Computed values

MnB4 [Immm] | TM | net magnetic moment: 0.1 μB/atom
tetragonal Fe5Pb2Ge [I4/mmm, tetragonal] | rMS-RPBEl | net magnetic moment: 1.4 μB/atom